DFT results

- ordered Mg₂Ge₀.₅Si₀.₅O₄ (space group C2/m): r2SCAN (remark: doubtful) hole mass (harmonic mean over directions) 3.263 m_e
- ferroelectric TaLiO₃ (space group R3c): PBE (remark: doubtful) hole mass (harmonic mean over directions) 1.921 m_e